Crystal & Space group & Case & Method & Remark & Engineering shear strain at the peak stress [%] \\
\hline
IrSi & Pnma & MnP-type structure, axes b < a < c, in shear on (001) along [010], other stresses relaxed & r2SCAN & not checked against measurements & 13 \\
BaF2 & Fm-3m & fluorite-type structure, in shear on (001) along [110], other stresses relaxed & r2SCAN & not checked against measurements; in r2SCAN an instability sets in before the peak & 28 \\
Cu6 Sn5 & C2/c, monoclinic & η′-phase structure, axes b < c < a, β = 98°, in shear on (110) along [1-10], other stresses relaxed & PBEsol & not checked against measurements; earlier instabilities weren't tested & 17.5 \\
molybdenum hemicarbide & Pbcn, orthorhombic & ζ-Fe2N-type structure, axes a < c < b, in shear on (010) along [100], other stresses relaxed & RPBE & not checked against measurements; in r2SCAN an instability sets in before the peak & 24.5 \\
common salt & Fm-3m, cubic & in shear on (111) along [11-2], other stresses relaxed & r2SCAN & not checked against measurements; in r2SCAN an instability sets in before the peak & 42 \\
Si2N2O & Cmc21 & sinoite structure, axes c < b < a, in shear on (001) along [110], other stresses relaxed & RPBE & not checked against measurements & 29.5 \\